According to r2SCAN, Ar trapped at a vacancy of Mo in Mo3Al (Pm-3n) (Ar next to 6 Mo and 4 Al) has a Bader charge on Ar of -0.37 e and a Bader atomic volume of argon of 14.7 Å³. At the ωB97M-V//r2SCAN+rVV10 level, the etch reaction CaF2(s) + HI(g) → CaFI(g) + HF(g) of bulk CaF2 crystal (Fm-3m) (remark: only r2SCAN+rVV10 has a lab check's verdict) shows an overall reaction energy per removed atom of 4.16 eV. According to HSE06 on r2SCAN geometries, a Zn atom (bonded to 4 O at 1.86 to 2.28 Å) in amorphous gallium-zinc oxide (1:2 Ga:Zn) (defect-free, quenched sample 3) (remark: such values missed their lab check; a learned potential made the glass) has a nuclear quadrupole coupling constant C_Q of ⁶⁷Zn of 37.5 MHz. According to PBEsol ΔSCF on r2SCAN+rVV10 geometries, a Si atom (in ClH2Si; bonded to 2 H and Cl, and to O of the surface) of the adsorbed product of the step O-H* + SiH2Cl2 → O-SiH2Cl* + HCl on OH- and H-passivated Ge(100)-2×1 (one of each per dimer, OH lining one side of the row and H the other) (coverage 0.78 per nm²) (remark: not checked against measurements; the product may have lower forms) has a binding-energy shift ΔEB of the Si 2p3/2 level from that of Si bound to 2 H and 2 Cl in gaseous SiH2Cl2 of -2.23 eV.